DFT results

DFT (r2SCAN) run on 3.0×10²¹ cm⁻³ O-doped SiC (polytype 4H, P63mc, C-site dopant fraction 6.25%), periodic array of neutral dopants, site beside 4 Si (hexagonal), at the undoped r2SCAN lattice, site symmetry m (remark: not checked against measurements; the structure may be peculiar to so small a cell; another form is close in energy, and other methods may prefer it) finished: (c − c₀)/c₀ expected on cell optimisation = 0.235 %, lattice strain ε_⊥c for an unconstrained cell = 0.458 %, solute lattice expansion coefficient (linear strain per solute number density) = 1.27 Å3, calculated energy gap change attributable purely to doping-induced lattice strain = 0.012 eV
DFT (r2SCAN) run on crystalline InGaZnO₄ (R3m) containing 4.9×10²⁰ cm⁻³ of substitutional Si on 4% of the Zn positions, Ga and Zn in different layers, q = 0 dopant with periodic images, r2SCAN lattice of the undoped host, site point group m (remark: not checked against measurements) finished: (c − c₀)/c₀ expected on cell optimisation = 0.253 %, lattice strain ε_⊥c for an unconstrained cell = 0.013 %, solute lattice expansion coefficient (linear strain per solute number density) = 1.89 Å3, calculated energy gap change attributable purely to doping-induced lattice strain = -0.015 eV
DFT (r2SCAN) run on 3.0×10²¹ cm⁻³ S-doped SiC (polytype 4H, P63mc, Si-site dopant fraction 6.25%), periodic array of neutral dopants, site beside 4 C (quasi-cubic), at the undoped r2SCAN lattice, site symmetry m (remark: not checked against measurements) finished: (c − c₀)/c₀ expected on cell optimisation = 0.218 %, lattice strain ε_⊥c for an unconstrained cell = 0.469 %, solute lattice expansion coefficient (linear strain per solute number density) = 1.27 Å3, calculated energy gap change attributable purely to doping-induced lattice strain = 0.014 eV
DFT (r2SCAN) run on Si3Ge (P-4m2) with Ga on 0.521% of the Si sites (1.9×10²⁰ cm⁻³), ordered alloy, periodic array of neutral dopants, site beside 2 Si and 2 Ge, at the undoped r2SCAN lattice, site symmetry mm2 (remark: not checked against measurements; another form is close in energy, and other methods may prefer it) finished: (c − c₀)/c₀ expected on cell optimisation = 0.026 %, lattice strain ε_⊥c for an unconstrained cell = 0.012 %, solute lattice expansion coefficient (linear strain per solute number density) = 0.89 Å3, calculated energy gap change attributable purely to doping-induced lattice strain = 0.000 eV